Calculated properties

Compound  System  Theory  Remark  Calculated carrier-induced bandgap shift at matched electron density (undoped host, uniform neutralising background) [eV]
Fd-3m Ge with [Te_Ge] = 1.4×10²¹ cm⁻³ (3.12% of lattice sites)  neutral dopants in a periodic supercell, undoped r2SCAN lattice parameters, without SOC, CBM taken at L  LAK on r2SCAN geometries  the same calculation in HSE06 missed its lab check  -0.024